Computed values

We ran RPBE on r2SCAN geometries on solute Pd atoms in TaN (P-6m2) (element-rich limits at μi = μi(pure element) or where a vacancy formation energy reaches zero, other compounds neglected) (remark: the same calculation in r2SCAN missed its lab check; this route is in doubt) and found that its equilibrium Ea for N-vacancy-assisted diffusion from the ground-state site, Ta-rich is 8.52 eV and its equilibrium activation energy for diffusion by the N vacancy mechanism, relative to its most stable site (N-rich limit) is 14.19 eV.
We ran r2SCAN meta-GGA on solute Ge atoms in ZrN (Fm-3m) (element-rich limits at μi = μi(pure element) or where a vacancy formation energy reaches zero, other compounds neglected) (remark: this method missed its lab check) and found that its equilibrium Ea for N-vacancy-assisted diffusion from the ground-state site, Zr-rich is 3.25 eV and its equilibrium activation energy for diffusion by the N vacancy mechanism, relative to its most stable site (N-rich limit) is 7.15 eV.